| Compound | Case | Theory | Remark | Cl-Cl distance at the transition state (a bond that the reaction breaks) [Å] | Lower bound on the transition state's imaginary frequency [cm-1] |
|---|---|---|---|---|---|
| Ge(111), with one F on each top Ge atom | etch step Cl2(g) → Cl (on its neighbour Ge) + Cl (on the site's own Ge), with the surface's Ge-Ge (the named bond) parted (the first reaction of Cl2 near the Ge-Ge back bond of (*Ge)2GeF2; once the site has reacted with 1 F2), 1.25 nm² cell | r2SCAN+rVV10 | an adsorbed atom starts beneath the surface | 2.26 | 60 |